Simulation summary

With r2SCAN+U+rVV10, we obtain for HfVBr6 (P-31m) (evaluated at temperature T = 600 K) a lattice thermal conductivity (a) of 0.29 W/(m K), a lattice thermal conductivity (b) of 0.29 W/(m K) and a lattice thermal conductivity (c) of 2.8 W/(m K). With r2SCAN+U, we obtain for CuNiGaF6 (P-31c) a mean on site force constant (Cu) of 43 N/m, a mean on site force constant (Ni) of 235 N/m, a mean on site force constant (Ga) of 351 N/m and a mean on site force constant (F) of 123 N/m.